With HISS, we obtain for the (11-20) facet of scandium carbide Sc3C (R-3m) (thickness t = 8.2 Å) (remark: doubtful: it includes the strain energy of another functional's geometry) a surface energy σ of 1.64 J/m².
With SevenNet-0 (machine-learned potential), we obtain for the (11-20) facet of Ca-Sn compound CaSn2 (R-3m) (thickness t = 6.6 Å) a surface energy σ of 0.49 J/m².
With GGA-PBEsol, we obtain for the (100) facet of Mg-Ti-Ir-Pt compound MgTiIrPt (I-4m2) (thickness t = 8.3 Å) a surface energy σ of 2.15 J/m².
Calculations on the (11-20) facet of molybdenum gallium boride Mo2GaB (P63/mmc) (thickness t = 7.7 Å) with PET-MAD-S 1.6 (machine-learned potential) yield a surface energy σ of 2.89 J/m².